Simulation summary

Compound & System & Theory & Remark & Result \\
\hline
monoclinic Ga2O3 & point defect As_Ga, q = +2 defect at the Ga(oct) position & HSE06 hybrid DFT & - & on-site IFC of As (softest axis) 30.4 eV/Å²; intermediate principal on-site spring constant k_mid of arsenic 34.3 eV/Å²; As self-force constant along the stiffest principal axis 36.8 eV/Å² \\
CH2CCHCCH2* → CH2CCHCCH* + H* on Mo(111) & - & harmonic transition-state theory on RPBE//rev-vdW-DF2 & - & log₁₀ of the forward rate constant k_f (s⁻¹) at 200 °C 8.4; log₁₀ of the forward rate constant k_f (s⁻¹) at 300 °C 9.1; log₁₀ of the forward rate constant k_f (s⁻¹) at 400 °C 9.7; log10 of the site-normalized backward rate constant in s⁻¹ at unit coverages, 300 °C 7.1 \\
Sr-substituted polar orthorhombic ZrO2 with Sr on 3.12% of cation sites and 1.56% of the O sites vacant to compensate it & uniform switching with polar-spacer interchange, (001) film, ε_biax = -3%, one quasirandom Zr31SrO63 cell & r²SCAN+rVV10 & this method missed its lab check; real films switch at far lower fields & forward-switching intrinsic E_c, from the steepest gradient of the energy–polarization path 10.0 MV/cm; E_c,int from the path's maximum slope, backward direction 7.9 MV/cm \\
interstitial H near the interface of Al2O3 on As-terminated In0.5Ga0.5As(001) & 1.6 Å into the In0.5Ga0.5As from interface 2, the lower As-terminated (001) face of In0.5Ga0.5As against Al2O3, bonded to 1 As at charge +1, bonded to 1 As at charge -1 & HISS & one site in one model; shallow levels aren't counted & charge state with minimum formation energy at the In0.5Ga0.5As VBM 1 e; stable defect charge state at E_F = E_C of In0.5Ga0.5As -1 e \\
the gas-phase ligand exchange MoO2Cl2 + SiH2Cl2 → MoH(O)2Cl + SiHCl3 & - & PW6B95-D3(BJ)//ωB97X-D3(BJ) & not checked against measurements & H(TS) − H(separated reactants) at 298 K on the singlet (S = 0) surface 95.2 kJ mol⁻¹ \\
a-HfO2 & one Ar atom, passing through a ring of 5 Hf and 5 O at one periodic cell's bottleneck, centred 1.35 Å from the nearest atom of the undisturbed structure, closest contact 2.39 Å between Ar of the gas and O of the glass & rev-vdW-DF2 on r²SCAN+rVV10 geometries & not checked against measurements; a learned potential made the glass; bonds of the glass change; a lower path may be missing & bottleneck energy of the easiest permeation path through the glass, relative to the permeant in vacuum 6.85 eV; overall diffusion barrier along the optimal minimum-energy path (MEP) through the glass, referenced to the lowest-energy site 5.13 eV \\
gas-phase reaction Ti(NHtBu)(OMe)3 → Ti(OMe)3 + NHtBu & - & a collision-limit estimate on r²SCAN-D4//PBE0-D3(BJ) & not checked against measurements & log10 of the upper-bound first-order rate constant (s⁻¹) in the high-pressure limit at 200 °C -14.0; log10 of the upper-bound first-order rate constant (s⁻¹) in the high-pressure limit at 300 °C -7.8; log10 of the upper-bound first-order rate constant (s⁻¹) in the high-pressure limit at 400 °C -3.4 \\
the gas-phase reaction HfI4 + cyclo[OSiH2OSiH2OSiH2OSiH2] → Hf(OSiH2OSiH2OSiH2OSiH2I)I3 & second reactant: a molecular model of a siloxane ring of four Si; surface modeled: silica & transition-state theory with Eckart tunneling on ωB97M-V//ωB97X-D3(BJ) & not checked against measurements; another of the model's groups binds in the highest saddle, which may lie too low & common logarithm of the limiting high-pressure reaction probability per collision at 100 °C -11.7; common logarithm of the limiting high-pressure reaction probability per collision at 200 °C -10.6; common logarithm of the limiting high-pressure reaction probability per collision at 300 °C -9.9; common logarithm of the limiting high-pressure reaction probability per collision at 400 °C -9.3 \\
gas-phase reaction BH2(iPr) → BH3 + propene & - & transition-state theory on PBE0-D3(BJ) & not checked against measurements; the saddle lies below the separated products & lg(k∞/s⁻¹) at T = 200 °C 2.2; lg(k∞/s⁻¹) at T = 300 °C 4.9; lg(k∞/s⁻¹) at T = 400 °C 6.7 \\
TiN(100) (clean surface) & reaction C5H13O2Si* → C3H7* + C2H6O2Si* at a full inhibitor layer of trimethoxy(propyl)silane (bound by Si(nPr)(OMe)3 → SiC5H13O2* + CH3O*; 1.7 per nm²), 1.78 nm² supercell & r²SCAN+rVV10 & an unconfirmed saddle; the saddle may be that of another motion & transition-state Bader charge of the reacting Ti atom 1.90 e; transition-state Bader charge of the reacting Si atom 1.77 e; transition-state Bader charge of the reacting C atom -0.38 e \\
gas-phase dissociation S(OH)(OiPr) → S(OH) + OiPr & - & ωB97M-V//ωB97X-D3(BJ) & not checked against measurements & D_0 2.82 eV \\
Ge-alloyed polar Pca2₁ ZrO2 with Ge on 6.25% of cation sites & uniform switching with polar-spacer interchange, (001) film, ε_biax = 0%, one quasirandom Zr30Ge2O64 cell & DFT (PBEsol) & the same calculation in r2SCAN+rVV10 missed its lab check; real films switch at far lower fields & forward-switching intrinsic E_c, from the steepest gradient of the energy–polarization path 5.9 MV/cm; E_c,int from the path's maximum slope, backward direction 5.6 MV/cm \\
c-Si & C_Si-v_Si pair, net spin moment: 1 μB for charge -1, 0 μB for charge -2 & HISS & the spin is unsure; this method missed its lab check & (−/2−) defect level above the top of the valence band 1.38 eV; (−/2−) defect level below the bottom of the conduction band 0.04 eV \\
outward diffusion of N at the Si-terminated tetragonal MoSi2(112) surface & the most weakly bound atom of an adsorbed layer of 4.8 N atoms/nm² (4 per cell), with the others left on the surface, from its most stable site up to 2.15 Å deep to that on the surface & RPBE on rescaled rev-vdW-DF2 geometries & not checked against measurements & overall energy barrier without zero-point correction 0.40 eV \\
gaseous Mo(NtBu)(NMe2)2 & name: (tert-butylimido)bis(dimethylamido)molybdenum & ωB97M-V//ωB97X-D3(BJ) & not checked against measurements & vertical photodetachment energy of the anion 0.76 eV \\
elementary step SiCl2F2* → SiClF2* + Cl* on the Si-terminated (011) surface of IrSi (axes b < a < c) & - & harmonic transition-state theory on r²SCAN+rVV10//rev-vdW-DF2 & the same calculation in rev-vdW-DF2 missed its lab check on barriers & log₁₀ of the forward rate constant k_f (s⁻¹) at 200 °C 5.0; log₁₀ of the forward rate constant k_f (s⁻¹) at 300 °C 6.2; log₁₀ of the forward rate constant k_f (s⁻¹) at 400 °C 7.1; log10 of the site-normalized backward rate constant in s⁻¹ at unit coverages, 300 °C -9.6; log10 of the reactive uptake coefficient per gas-surface collision at T = 300 °C -6.1 \\
amorphous In-Ga-Zn-O (In:Ga:Zn = 4:1:1) & O atom (bonded to 3 In and 1 Zn at 2.07 to 2.20 Å), non-defective cell, melt-quench realization 4 & HSE06 on r²SCAN geometries & such values missed their lab check; a learned potential made the glass & electric quadrupole coupling constant C_Q of the O-17 nucleus -2.75 MHz \\
W adatom on Ir(100) & - & DFT (PBEsol) & the same calculation in r2SCAN+rVV10 missed its lab check on metal adatoms & atomic adsorption energy with respect to the isolated atom (negative means binding) -8.659 eV \\
Si (Fd-3m) with C on 1.85% of the Si sites (9.2×10²⁰ cm⁻³) & periodic array of neutral dopants, at the undoped r2SCAN lattice, no spin-orbit coupling & HSE06 on r²SCAN geometries & not checked against measurements & v_doped/v_undoped (conduction band velocity, supercell folding corrected, at the filling level for one electron per dopant) 0.96; conduction-band spectral weight after unfolding, at the energy one electron per impurity atom would reach 94 %; C character of the CB (at E_F for 1 e⁻ per dopant) 2.6 %; site-projected conduction-band weight (replaced atom, before doping, at the level reached with one electron per dopant) 1.9 % \\
HfO2:(Sc,F) in the polar Pca2₁ phase, 3.12% cation-site Sc and 1.56% anion-site F & σ = 0, Hf31ScO63F SQS (one configuration), monodomain, direction 1 = longest axis, direction 3 = +P defined from the fluorite structure & DFT-LDA & not checked against measurements & stress-form piezoelectric constant (e33) -1.41 C/m²; stress-form piezoelectric constant (e31) -1.25 C/m²; stress-form piezoelectric constant (e32) -1.34 C/m²; stress-form piezoelectric constant (e15) -0.17 C/m²; stress-form piezoelectric constant (e24) 0.68 C/m² \\
zinc interstitial in amorphous ZrO2 & charge state q = +2, arithmetic mean over cells & r²SCAN+rVV10 on r²SCAN geometries & not checked against measurements; a learned potential made the glass & activation barrier for moving 10 Å from the ground-state site 2.94 eV \\
electron-attachment-induced cleavage of vapor-phase ReBr2 into neutral ReBr and the atomic bromine anion & - & r²SCAN-D4//ωB97X-D3(BJ) & not checked against measurements; a ground state's spin is unsure & reaction threshold energy from thermochemistry at 0 K 0.83 eV \\
*C2H4 + *O → *CH2CH + *OH on Ni(111) & - & rev-vdW-DF2 & this method missed its lab check & E_TS − E_IS, with the reactants adsorbed separately as the initial state 1.24 eV \\
an O vacancy near the interface of SiO2 on Si0.5Ge0.5(001) strained to Si & 5.6 Å into the amorphous SiO2 from interface 2, at a site bonded to 2 Si, Fermi level at the VBM of Si0.5Ge0.5, against O2 molecules & HISS & one site in one model; not checked against measurements & E_f (q = 0) 6.13 eV \\